First-principles data

Formula & Symmetry & System & Theory & Remark & Result \\
\hline
GaLa5Se8 & I-4 & holes & r2SCAN + spin-orbit coupling & - & thermopower S with 1e+18 carriers/cm³ at 900 K 674 uV/K; thermopower S with 1e+19 carriers/cm³ at 900 K 477 uV/K; thermopower S with 1e+20 carriers/cm³ at 900 K 280 uV/K; thermopower S with 1e+21 carriers/cm³ at 900 K 90 uV/K \\
O8P2PbTi & C2/c & electrons & r2SCAN + spin-orbit coupling & - & thermopower S with 1e+18 carriers/cm³ at 900 K -806 uV/K; thermopower S with 1e+19 carriers/cm³ at 900 K -607 uV/K; thermopower S with 1e+20 carriers/cm³ at 900 K -408 uV/K; thermopower S with 1e+21 carriers/cm³ at 900 K -209 uV/K \\
AlCsH8N4 & P4/n & electrons & r2SCAN + spin-orbit coupling & - & thermopower S with 1e+18 carriers/cm³ at 900 K -523 uV/K; thermopower S with 1e+19 carriers/cm³ at 900 K -326 uV/K; thermopower S with 1e+20 carriers/cm³ at 900 K -146 uV/K \\
AsAuSe & Pca21 & holes & r2SCAN + spin-orbit coupling & The undoped crystal's own electrons and holes change the coefficient by 10 μV/K or more up to 10¹⁹ per cm³ at 600 K and up to 10¹⁹ at 900 K, and the second set's often at heavier doping and lower temperature too. Those values, of which some even have their sign reversed, hang on the gap, and on giving electrons and holes the same relaxation time. r2SCAN usually makes a gap too narrow. HSE06 gives these bands a gap of 0.71 eV & thermopower S with 1e+18 carriers/cm³ at 900 K -8 uV/K; thermopower S with 1e+19 carriers/cm³ at 900 K 181 uV/K; thermopower S with 1e+20 carriers/cm³ at 900 K 282 uV/K; thermopower S with 1e+21 carriers/cm³ at 900 K 110 uV/K \\
chalcopyrite zinc tin phosphide & - & holes & HSE06 + spin-orbit coupling & - & thermopower S with 1e+18 carriers/cm³ at 900 K 671 uV/K; thermopower S with 1e+19 carriers/cm³ at 900 K 473 uV/K; thermopower S with 1e+20 carriers/cm³ at 900 K 280 uV/K; thermopower S with 1e+21 carriers/cm³ at 900 K 112 uV/K \\
Au2HfTe3 & C2/m & holes & r2SCAN + spin-orbit coupling & The undoped crystal's own electrons and holes change the coefficient by 10 μV/K or more up to 10¹⁹ per cm³ at 600 K and up to 10²⁰ at 900 K, and the second set's often at heavier doping and lower temperature too. Those values, of which some even have their sign reversed, hang on the gap, and on giving electrons and holes the same relaxation time. r2SCAN usually makes a gap too narrow. HSE06 gives these bands a gap of 0.71 eV & thermopower S with 1e+18 carriers/cm³ at 900 K -55 uV/K; thermopower S with 1e+19 carriers/cm³ at 900 K 21 uV/K; thermopower S with 1e+20 carriers/cm³ at 900 K 247 uV/K; thermopower S with 1e+21 carriers/cm³ at 900 K 114 uV/K \\
AsMgPSn & Cc & holes & HSE06 + spin-orbit coupling & - & thermopower S with 1e+18 carriers/cm³ at 900 K 678 uV/K; thermopower S with 1e+19 carriers/cm³ at 900 K 481 uV/K; thermopower S with 1e+20 carriers/cm³ at 900 K 292 uV/K; thermopower S with 1e+21 carriers/cm³ at 900 K 135 uV/K \\
Ag2SiTe4Zn & I-42m & electrons & r2SCAN + spin-orbit coupling & The undoped crystal's own electrons and holes change the coefficient by 10 μV/K or more up to 10¹⁸ per cm³ at 600 K and up to 10¹⁹ at 900 K, and the second set's often at heavier doping and lower temperature too. Those values hang on the gap, and on giving electrons and holes the same relaxation time. r2SCAN usually makes a gap too narrow. HSE06 gives these bands a gap of 0.75 eV & thermopower S with 1e+18 carriers/cm³ at 900 K -181 uV/K; thermopower S with 1e+19 carriers/cm³ at 900 K -280 uV/K; thermopower S with 1e+20 carriers/cm³ at 900 K -173 uV/K \\
Al3Mo & C2/m & electrons & r2SCAN + spin-orbit coupling & The undoped crystal's own electrons and holes change the coefficient by 10 μV/K or more up to 10¹⁹ per cm³ at 300 K, up to 10²⁰ at 600 K and up to 10²⁰ at 900 K, and the second set's often at heavier doping and lower temperature too. Those values hang on the overlap, and on giving electrons and holes the same relaxation time. HSE06 gives these bands a gap of 0.09 eV & thermopower S with 1e+18 carriers/cm³ at 900 K -81 uV/K; thermopower S with 1e+19 carriers/cm³ at 900 K -84 uV/K; thermopower S with 1e+20 carriers/cm³ at 900 K -104 uV/K; thermopower S with 1e+21 carriers/cm³ at 900 K -106 uV/K \\
Mg3(AsO4)2 (magnesium arsenate) & P21/c & electrons & r2SCAN + spin-orbit coupling & - & thermopower S with 1e+18 carriers/cm³ at 900 K -538 uV/K; thermopower S with 1e+19 carriers/cm³ at 900 K -341 uV/K; thermopower S with 1e+20 carriers/cm³ at 900 K -159 uV/K \\
LuBiO3 & C2/c & electrons & HSE06 + spin-orbit coupling & - & thermopower S with 1e+18 carriers/cm³ at 900 K -620 uV/K; thermopower S with 1e+19 carriers/cm³ at 900 K -423 uV/K; thermopower S with 1e+20 carriers/cm³ at 900 K -237 uV/K; thermopower S with 1e+21 carriers/cm³ at 900 K -98 uV/K \\
Na2S2O8 (sodium persulfate) & P-1 & holes & r2SCAN + spin-orbit coupling & The holes are so heavy that they may hop rather than move in bands, which the calculation assumes & thermopower S with 1e+18 carriers/cm³ at 900 K 848 uV/K; thermopower S with 1e+19 carriers/cm³ at 900 K 650 uV/K; thermopower S with 1e+20 carriers/cm³ at 900 K 451 uV/K; thermopower S with 1e+21 carriers/cm³ at 900 K 252 uV/K \\
As2Se3 (arsenic triselenide) & C2/m & holes & HSE06 + spin-orbit coupling & - & thermopower S with 1e+18 carriers/cm³ at 900 K 420 uV/K; thermopower S with 1e+19 carriers/cm³ at 900 K 523 uV/K; thermopower S with 1e+20 carriers/cm³ at 900 K 330 uV/K; thermopower S with 1e+21 carriers/cm³ at 900 K 135 uV/K \\
LiSrAlF6 & P-31c & electrons & r2SCAN + spin-orbit coupling & - & thermopower S with 1e+18 carriers/cm³ at 900 K -568 uV/K; thermopower S with 1e+19 carriers/cm³ at 900 K -371 uV/K; thermopower S with 1e+20 carriers/cm³ at 900 K -186 uV/K \\
Y3SbO3 & C2/m & electrons & r2SCAN + spin-orbit coupling & The undoped crystal's own electrons and holes change the coefficient by 10 μV/K or more up to 10¹⁹ per cm³ at 600 K and up to 10²⁰ at 900 K, and the second set's often at heavier doping and lower temperature too. Those values, of which some even have their sign reversed, hang on the gap, and on giving electrons and holes the same relaxation time. r2SCAN usually makes a gap too narrow. HSE06 gives these bands a gap of 0.95 eV & thermopower S with 1e+18 carriers/cm³ at 900 K 388 uV/K; thermopower S with 1e+19 carriers/cm³ at 900 K 218 uV/K; thermopower S with 1e+20 carriers/cm³ at 900 K -342 uV/K; thermopower S with 1e+21 carriers/cm³ at 900 K -181 uV/K \\
Li8SiO6 (octalithium silicate) & P63cm & holes & r2SCAN + spin-orbit coupling & The holes are so heavy that they may hop rather than move in bands, which the calculation assumes & thermopower S with 1e+18 carriers/cm³ at 900 K 890 uV/K; thermopower S with 1e+19 carriers/cm³ at 900 K 692 uV/K; thermopower S with 1e+20 carriers/cm³ at 900 K 493 uV/K; thermopower S with 1e+21 carriers/cm³ at 900 K 294 uV/K \\
HgNa2Pb & F-43m & holes & r2SCAN + spin-orbit coupling & The undoped crystal's own electrons and holes change the coefficient by 10 μV/K or more up to 10²⁰ per cm³ at 300 K, up to 10²¹ at 600 K and up to 10²¹ at 900 K, and the second set's often at heavier doping and lower temperature too. Those values, of which some even have their sign reversed, hang on the overlap, and on giving electrons and holes the same relaxation time. r2SCAN can close a real gap. HSE06 gives these bands no gap & thermopower S with 1e+18 carriers/cm³ at 900 K -47 uV/K; thermopower S with 1e+19 carriers/cm³ at 900 K -47 uV/K; thermopower S with 1e+20 carriers/cm³ at 900 K -43 uV/K; thermopower S with 1e+21 carriers/cm³ at 900 K 20 uV/K \\
CaLaNS & R3m & holes & HSE06 + spin-orbit coupling & - & thermopower S with 1e+18 carriers/cm³ at 900 K 870 uV/K; thermopower S with 1e+19 carriers/cm³ at 900 K 672 uV/K; thermopower S with 1e+20 carriers/cm³ at 900 K 474 uV/K; thermopower S with 1e+21 carriers/cm³ at 900 K 278 uV/K \\
ordered HgGeAs0.5P1.5 & C2 & holes & HSE06 + spin-orbit coupling & - & thermopower S with 1e+18 carriers/cm³ at 900 K 168 uV/K; thermopower S with 1e+19 carriers/cm³ at 900 K 397 uV/K; thermopower S with 1e+20 carriers/cm³ at 900 K 232 uV/K; thermopower S with 1e+21 carriers/cm³ at 900 K 107 uV/K \\
Ga2InN3 & Cc & electrons & r2SCAN + spin-orbit coupling & - & thermopower S with 1e+18 carriers/cm³ at 900 K -374 uV/K; thermopower S with 1e+19 carriers/cm³ at 900 K -190 uV/K; thermopower S with 1e+20 carriers/cm³ at 900 K -68 uV/K \\
AsBaCu & P-6m2 & holes & HSE06 + spin-orbit coupling & - & thermopower S with 1e+18 carriers/cm³ at 900 K 203 uV/K; thermopower S with 1e+19 carriers/cm³ at 900 K 266 uV/K; thermopower S with 1e+20 carriers/cm³ at 900 K 180 uV/K \\
high-temperature clinoenstatite (magnesium metasilicate) & - & electrons & r2SCAN + spin-orbit coupling & - & thermopower S with 1e+18 carriers/cm³ at 900 K -532 uV/K; thermopower S with 1e+19 carriers/cm³ at 900 K -336 uV/K; thermopower S with 1e+20 carriers/cm³ at 900 K -154 uV/K \\
SbSe2 & C2/m & holes & HSE06 + spin-orbit coupling & - & thermopower S with 1e+18 carriers/cm³ at 900 K 689 uV/K; thermopower S with 1e+19 carriers/cm³ at 900 K 540 uV/K; thermopower S with 1e+20 carriers/cm³ at 900 K 342 uV/K; thermopower S with 1e+21 carriers/cm³ at 900 K 148 uV/K \\
CuInSnS4 & Imma & holes & r2SCAN + spin-orbit coupling & The undoped crystal's own electrons and holes change the coefficient by 10 μV/K or more up to 10¹⁸ per cm³ at 600 K and up to 10¹⁹ at 900 K, and the second set's often at heavier doping and lower temperature too. Those values, of which some even have their sign reversed, hang on the gap, and on giving electrons and holes the same relaxation time. r2SCAN usually makes a gap too narrow. HSE06 gives these bands a gap of 1.32 eV & thermopower S with 1e+18 carriers/cm³ at 900 K -215 uV/K; thermopower S with 1e+19 carriers/cm³ at 900 K 180 uV/K; thermopower S with 1e+20 carriers/cm³ at 900 K 405 uV/K; thermopower S with 1e+21 carriers/cm³ at 900 K 215 uV/K \\